{"formula": "Ag2PdI6", "sg": "C2/m", "xc": "HSE06 with spin-orbit coupling", "minimum direct gap minus fundamental gap from HSE06 with spin-orbit coupling [eV]": 0.21, "decrease in the HSE06 bandgap on including SOC [eV]": 0.03}
{"formula": "GaGeSe", "sg": "P-3m1, #164", "xc": "HSE06 with spin-orbit coupling", "minimum direct gap minus fundamental gap from HSE06 with spin-orbit coupling [eV]": 0.00, "decrease in the HSE06 bandgap on including SOC [eV]": 0.11}
{"formula": "Na2NiAs2", "sg": "Cmcm, #63", "xc": "HSE06 with spin-orbit coupling", "minimum direct gap minus fundamental gap from HSE06 with spin-orbit coupling [eV]": 0.00, "decrease in the HSE06 bandgap on including SOC [eV]": -0.01}